Q: What does r²SCAN give for a neutral V vacancy (site 2 of 6) in V16SiC4 (C2/m) (42-atom cell, from the pure elements)?
A: The E_form is 4.45 eV.

Q: What does HSE give for the Bi_{Zr} defect (site 2 of 2) in GaZr4N2S (P-6m2) (1 in 16)?
A: The density of states within about 0.4 eV of the Fermi energy is 0.307 states/eV per atom.

Task: estimate the GGA-PBEsol result for the Tl_{Rb} defect in perovskite URbO3 (1 in 7).
Answer: net spin magnetic moment per cell 7 μB and maximum local spin moment 0.848 μB

Q: What does PET-OMat-S (machine-learned potential) give for Ir4Rh6NiPt3 (P1)?
A: The K0 is 268 GPa.

Task: estimate the DFT-LDA result for Sr2PdAu5Ga2 (P4mm) (remark: doubtful: it includes the strain energy of another functional's geometry).
Answer: ΔH_mix relative to SrAu3Ga (P4/nmm) and SrPd3Ga (P4/nmm) 2.960 meV/atom

Q: What does r2SCAN-L give for Y2SbTe (R-3m)?
A: The density of states within about 0.2 eV of the Fermi energy is 0.429 states/eV per atom and the mean Fermi speed is 6.187 10⁵ m/s.

Q: What does RS-DDH give for Al2CdTe4 (P-42m)?
A: The calculated largest eigenvalue gap in the neighborhood of the Fermi level is 2.331 eV and the calculated E_LUMO − E_HOMO is 2.331 eV.

Task: estimate the GGA-PBEsol result for Ti5Ru (P63/mmc).
Answer: enthalpy of formation -0.16 eV per atom

Q: What does r²SCAN give for AgAuInBSe4 (I-4)?
A: The volume is 23.3 Å³/atom.

Task: estimate the GGA-PBEsol result for a neutral Cu vacancy in Ba2IrCu (R3m) (28-atom cell, from the pure elements).
Answer: E_form 0.91 eV

Q: What does r2SCAN+SOC give for the Bi_{Ti} defect (7-fold site) in Ti5Se4 (I4/m) (6.67% Bi)?
A: The density of states within about 0.4 eV of the Fermi energy is 0.681 states/eV per atom.

Q: What does GGA-PBEsol give for In2MgSiO6 (I4/m)?
A: The average electron effective mass is 0.22 m0.

Q: What does GGA-PBEsol give for the Al_{Y}[0] defect in Al2Cu3Y (Cmcm) (24-atom cell)?
A: The density of states within about 0.4 eV of the Fermi energy is 0.426 states/eV per atom.

Q: What does rVV10 give for PdPt2Te4Se2 (Cm)?
A: The enthalpy of formation is -0.32 eV per atom.

Task: estimate the PET-OMAD-S (machine-learned potential) result for a neutral Ir vacancy in IrPt7 (Fm-3m) (32-atom cell, Pt-rich).
Answer: E_form 1.16 eV

Q: What does PET-OMat-S (machine-learned potential) give for FeCo7Pd4 (P3m1)?
A: The K0 is 175 GPa.

Q: What does MACE-MPA-0 (machine-learned potential) give for the (010) Al5Ti surface (C2/m) (4.3 Å film)?
A: The E_surf is 1.02 J/m2.

Task: estimate the r²SCAN result for the (11-20) Al2In3P4Sb surface (R3m) (6.2 Å film).
Answer: VBM depth below vacuum 5.33 eV

Task: estimate the HISS result for the (010) surface of Ba2CaF6 (Immm) (11.9 Å film).
Answer: CBM depth below vacuum 2.95 eV

Task: estimate the r2SCAN+D3(BJ) result for the Al_{V} defect in VHfO4 (C2/m) (1 in 6).
Answer: net spin magnetic moment per cell 4 μB and maximum local spin moment 0.785 μB

Q: What does r²SCAN give for the (11-20) AlCuTi surface (P-6m2) (4.2 Å film)?
A: The work function is 4.45 eV.

Task: estimate the r2SCAN+SOC result for the (101) Zn4Zr5Mg surface (P4/mmm) (13.0 Å film).
Answer: density of states within about 0.2 eV of the Fermi energy 0.759 states/eV per atom

Q: What does MACE-MPA-0 (machine-learned potential) give for Bi3TeSe3 (P21/m) (remark: doubtful: it relaxed to a cell whose proportions differ from the given one's by over 8%)?
A: The K0 is 27 GPa.

Task: estimate the r2SCAN+SOC result for the (001) PoSe3 surface (Im-3m) (17.6 Å film) (remark: doubtful: it includes the strain energy of another functional's geometry).
Answer: E_surf 0.10 J/m2

Task: estimate the r2SCAN+rVV10 result for the (110) full-Heusler Fe2TiSi surface (9.9 Å film).
Answer: E_surf 3.34 J/m2

Q: What does r²SCAN give for the (10-10) ZnRhY surface (P-62m) (6.1 Å film)?
A: The nearest-neighbor distance averaged over all atoms is 2.666 Å, the vertical distance between the film's topmost and bottommost nuclei is 4.708 Å and the shortest interatomic distance d_min is 2.588 Å.

Q: What does HSE give for ZnMgSe2 (Pm)?
A: The mass density is 4.164 g/cm³, the nearest-neighbor distance averaged over all atoms is 2.492 Å, the cell length a is 6.713 Å, the unit-cell edge length b is 8.240 Å, the unit-cell parameter c is 7.140 Å and the conventional-cell β is 90.00 deg.

Q: What does r²SCAN give for the (110) surface of Pb2Sn2S3Se (P4mm) (8.8 Å film)?
A: The VBM depth below vacuum is 4.27 eV.

Task: estimate the GGA-PBEsol result for Ag substituting for Mo in wolframite-type MgMoO4 (P2/c) (1 in 4).
Answer: net spin magnetic moment per cell 1 μB and maximum local spin moment 0.348 μB

Q: What does HSE give for the O_{N} defect (next to 2 Ta, 3 Ti and 1 Zr) in TaTi2ZrN4 (P2/m) (1 in 16)?
A: The density of states within about 0.4 eV of the Fermi energy is 0.300 states/eV per atom.

Task: estimate the r²SCAN result for the (010) surface of NbRu3Ni2Al4 (Amm2) (8.4 Å film).
Answer: density of states within about 0.2 eV of the Fermi energy 0.500 states/eV per atom

Q: What does GGA-PBEsol give for a slab model of the (110) surface of Zn2RuHf3 (about 9 Å thick, with Co for the outermost Ru)?
A: The density of states within about 0.2 eV of the Fermi energy is 0.789 states/eV per atom.